| Compound | Symmetry | Theory | Result | experiment |
|---|---|---|---|---|
| Ca2Pd4GaAl3 | P-4m2, #115 | DFT-r2SCAN | field gradient Vzz (Ca) 0.60 ×10²¹ V/m²; field gradient's asymmetry (Ca) 0.45; quadrupole coupling size (Ca) 0.590 MHz; highest NQR line (Ca) 0.124 MHz; field gradient Vzz (Ga) 1.64 ×10²¹ V/m²; field gradient's asymmetry (Ga) 0.00 | - |
| LiTlY2Cl8 | P2/m, #10 | r2SCAN+rVV10 | mean Bader charge (Li) 0.93 e; mean Bader charge (Tl) 0.75 e; mean Bader charge (Y) 2.19 e; mean Bader charge (Cl) -0.76 e | - |
| La6PSe3S2 | C2/m, #12 | r2SCAN+rVV10 | field gradient Vzz (P) 0.30 ×10²¹ V/m²; field gradient's asymmetry (P) 0.85; field gradient Vzz (S) -0.26 ×10²¹ V/m²; field gradient's asymmetry (S) 0.77; quadrupole coupling size (S) 0.434 MHz; highest NQR line (S) 0.237 MHz | - |
| La2GeTe | R-3m, #166 | r2SCAN+rVV10 | wavelength (dip in reflectance) 620 nm; reflectance (dip in reflectance) 29 % | - |
| AlB2-type MnB2 | P6/mmm | DFT-r2SCAN | formation energy -0.3 eV per atom | formation enthalpy -94.1 kJ/mol (hexagonal, 298.15 K) |
| ZnGeTeO6 | P-31c, #163 | DFT-HSE06 | calculated least direct gap 4.09 eV; calculated band gap with spin-orbit coupling 3.95 eV; calculated least direct gap with spin-orbit coupling 4.10 eV | - |
| La2Ni16Ga | R3m, #160 | DFT-r2SCAN | mean Bader charge (La) 1.48 e; mean Bader charge (Ni) -0.21 e; mean Bader charge (Ga) 0.40 e | - |
| BaAl2 | P6/mmm | DFT-r2SCAN | unscreened plasma energy of free electrons 2.77 eV; least unscreened plasma energy over polarisations 1.58 eV; lowest plasmon 1.82 eV; width of clear window above plasmon 0.00 eV; sunlight absorbed by an opaque piece 53 %; daylight through a 10 nm film 41 % | - |
| FeB2O4 | P-1, #2 | r2SCAN+U | bulk over shear modulus 2.02; longitudinal sound speed 8.43 km/s; transverse sound speed 4.60 km/s; mean sound speed 5.14 km/s; Debye temperature 761 K; minimum lattice thermal conductivity 2.4 W/(m K) | - |
| TiV3C | Pnma, #62 | DFT-r2SCAN | mean interband ε2 from 800 to 2500 nm 46 | - |
| Y2Co3Si5 | C2/c, #15 | DFT-r2SCAN | mean Bader charge (Y) 1.67 e; mean Bader charge (Co) -0.77 e; mean Bader charge (Si) -0.20 e | - |
| Ca3Ir2B | C2/c | DFT-r2SCAN | formation energy -0.5 eV per atom | - |